{"formula": "VTiO3(11-20) surface", "sg": "R-3", "xc": "RPBE", "adsorption energy of intact N2 (RPBE) [eV]": -0.34}
{"formula": "Ag2Pa(11-20) surface", "sg": "P6/mmm", "xc": "r²SCAN+rVV10", "surface formation energy [J m-2]": 1.86}
{"formula": "Ge5TeSe4", "sg": "R3m", "xc": "r²SCAN+rVV10", "crystal density [g/cc]": 5.64, "ΔE vs. competing phases [meV/atom]": 57, "cohesive energy (E_coh) [eV per atom]": 3.51}
{"formula": "chalcopyrite CdSiSb2", "xc": "r²SCAN+rVV10", "volume per atom [Å^3/atom]": 29.9}
{"formula": "Hg3TeS2", "sg": "Cc", "case": "(010) surface", "xc": "r²SCAN+rVV10", "surface formation energy [J m-2]": 0.27}
{"formula": "Zr2CBi", "sg": "P63/mmc", "xc": "r2SCAN", "shear modulus G [GPa]": 54, "Young's modulus E [GPa]": 142}
{"formula": "SnSrTeO6(11-22) surface", "sg": "P312", "xc": "r2SCAN", "surface formation energy [J m-2]": 1.06}
{"formula": "CuDyPbSe3", "sg": "Pnma", "xc": "r2SCAN", "remark": "4f moments left out", "net magnetization [μB/atom]": 0.00}
{"formula": "Ta2BaO6", "sg": "P-31m", "xc": "HSE06", "electronic dielectric constant": 3.50, "lowest zone-centre optical mode frequency [cm-1]": 34, "highest Γ-point phonon frequency including LO–TO splitting [cm-1]": 786}
{"formula": "Ti2Er2O7 pyrochlore", "xc": "G0W0 from r²SCAN", "remark": "4f levels left out", "bandgap calculated with G0W0 [eV]": 4.78}
{"formula": "CoFeSi2(100) surface", "sg": "P21", "xc": "r2SCAN", "adsorption energy of H2O calculated with the r²SCAN functional [eV]": -0.65, "adsorption energy of NH3 calculated with the r²SCAN functional [eV]": -1.07, "ΔEad(H2O) − ΔEad(NH3) from DFT with r²SCAN [eV]": 0.422}
{"formula": "perovskite InBiO3(100) surface", "sg": "Pna21", "case": "against: GaAs", "xc": "band alignment (HSE06, as a correction to r²SCAN)", "HSE06 conduction band offset relative to GaAs [eV]": 1.23, "hole barrier height Φh from GaAs (HSE06) [eV]": 1.58, "lower of the HSE06 electron and hole injection barriers from GaAs [eV]": 1.23}